First-principles data

DFT (PBE) run on CoSi (#194) finished: near-Fermi-level density of states (DOS, window half-width ≈ 0.2 eV) = 0.509 states/eV per atom, energy per atom referenced to the P213 structure = 251.1 meV atom⁻¹
DFT (PBE) run on PtRu6CuAl8 (Pmmm) (remark: doubtful: it includes the strain energy of another functional's geometry) finished: ΔEf = -0.65 eV per atom